Computed values

In₃Au₆BiSb₂ (Cm) by r²SCAN => density 11.59 g/cm³, mean distance to the nearest neighbour 2.818 Å, lattice constant a 7.174 Å, lattice constant b 12.35 Å, lattice constant c 6.839 Å, β of the conventional cell 110.6 °
Li₂BaAs₂ (I4/mmm), Li(As)⁰, 45-atom simulation cell by r²SCAN => mean outward shift of the defect site's first shell of neighbours 0.115 Å, largest shift of a host atom 0.161 Å
FeCuAl (P4/nmm) by PET-OMat-S (machine-learned potential) => elastic constant C44 105.4 GPa, Poisson's ratio (Hill average) 0.289
Ta₂WC₃(001) (I4/mmm), t_film = 13.2 Å by r²SCAN+rVV10+SOC => work function 3.90 eV
Hf₃P (I-4) by r²SCAN => volume 19.0 Å³/atom
La₃RuIn (R3c), Mg(In), 1-in-6 replacement by MS1 (remark: doubtful: it includes the strain energy of another functional's geometry) => substitution energy 1.22 eV
U₄ReOsAl₆ (P-3m1) by PBEsol => formation energy -0.11 eV/atom
BaAuZn2Ga (I4mm), Ca substituting for Ba, 1 in 5 by PBEsol => lattice constant a 4.500 Å, lattice constant c 10.40 Å, mean distance from the doped site to its 18 nearest neighbours 3.468 Å, change in volume per atom -2.070 %
GdPd2Ge2 (Fmmm) by PBEsol => longitudinal speed of sound in a polycrystal 4.297 km/s, transverse speed of sound in a polycrystal 2.044 km/s, elastic Debye temperature 261.3 K
Al₅P₃AsSb(11-20) (R3m), t_film = 6.0 Å by r²SCAN => electron affinity 4.99 eV
RuPdGa₂(110) (Fm-3m), t_film = 10.7 Å by r²SCAN => surface energy 1.21 J/m2
B3P2As (Pmm2), neutral B vacancy (site 3 of 4), 24-atom cell, from the pure elements by MS2 (remark: doubtful: it includes the strain energy of another functional's geometry) => formation energy 3.46 eV